DFT results

| Compound | Space group | Method | Elastic-constant Debye temperature TD [K] | expt. |
|---|---|---|---|---|
| trigonal ordered In₀.₂₅Ga₀.₇₅N | P3m1, No. 156 | r²SCAN | 541.9 | - |
| orthorhombic InGa₃AlSb₅ | Imm2, No. 44 | MACE-MPA-0 (machine-learned potential) | 227.2 | - |
| tetragonal NaPb | P4/mmm, No. 123 | GGA-PBEsol | 159.9 | - |
| trigonal germanium carbide | P3m1, No. 156 | r²SCAN | 753.5 | - |
| tetragonal CSi₇ | P-4m2, No. 115 | GFN1-xTB (tight binding) | 606.6 | - |
| orthorhombic ordered GaP₀.₅As₀.₅ | Pmn2₁, No. 31 | PET-OMat-S+D3(BJ) (machine-learned potential) | 363.6 | - |
| GaAlN2 | R3m | GGA-PBE | 723.1 | - |
| β-cobalt | - | r²SCAN | 526.9 | Debye temperature = 410 K (cubic) |
| AlBAs2 | P-4m2 | r²SCAN | 499.9 | - |
| orthorhombic Ga₃P₂As | Imm2, No. 44 | PET-MAD-S 1.6 (machine-learned potential) | 379.5 | - |
| orthorhombic In₅NP₃As | Imm2, No. 44 | GGA-PBEsol | 282.3 | - |
| monoclinic Mn₂IrNi | C2/m, No. 12 | SevenNet-0 (machine-learned potential) | 350.3 | - |
| fluorite-type cobalt disilicide | - | GGA-PBEsol | 544.4 | Debye temperature = 510 K |
| tetragonal HfSnSi₂O₈ | I-4m2, No. 119 | GGA-PBE | 589.5 | - |
| monoclinic LiPSe₂ | Cc, No. 9 | PET-MAD-S 1.6 (machine-learned potential) | 238.4 | - |
| cubic TiMo | Pm-3m, No. 221 | SevenNet-0 (machine-learned potential) | 290.1 | - |